DFT results

compound	symmetry	case	functional	remark	result	measured
(010)-oriented GST225 surface	Cm	9.2 Å thin film	PET-OMat-S (machine-learned potential)	-	surface energy 0.14 J/m²	-
Ga2AlSb3	P3m1	-	PET-OMat-S+D3(BJ) (machine-learned potential)	-	formation energy -0.08 eV per atom	-
ordered In0.5Ga0.5As	P3m1	-	r²SCAN0	-	calculated smallest direct gap 1.414 eV	In0.5Ga0.5As (alloy, F-43m): band gap 0.72 eV (polycrystal, 300 K, direct, n = 5e16 to 2.5e18 cm-3, photoconductivity)
epsilon-tantalum(III) nitride	P-62m	neutral tantalum vacancy (6-fold site), 36-atom cell, Ta-rich growth conditions	rev-vdW-DF2	doubtful: it includes the strain energy of another functional's geometry	formation energy 3.94 eV	-
(010)-oriented Cs4NF surface	C2/m	6.8 Å thin film	WC	-	density of states within about 0.2 eV of the Fermi level 0.849 states/eV per atom	-
GeBi2Sb2Te7	P3m1	substitutional arsenic on the tellurium site (site 5 of 7), substitution level 1/21	rev-vdW-DF2	doubtful	lattice constant c 23.64 Å	-
Ga4Te2SeS	P3m1	-	PBE+D3(BJ)	-	lattice constant a 3.897 Å; lattice constant c 16.13 Å	-
MoSeTe	C2/m	-	GLLB-SC	-	electron effective mass 0.58 electron masses	-